{"formula": "LiAlS2", "sg": "No. 194", "xc": "DFT-PBEsol", "electron effective mass [electron masses]": 0.50}
{"formula": "Al3TiRh4", "sg": "P4/mmm", "xc": "DFT-r2SCAN", "remark": "without LO-TO splitting", "highest zone-center phonon [cm⁻¹]": 377}
{"formula": "YInOSe2", "sg": "No. 129", "xc": "DFT-HSE06", "electron effective mass [electron masses]": 0.21}
{"formula": "In2AlN3", "sg": "No. 164", "xc": "DFT-HSE06", "theoretical band gap [eV]": 2.23}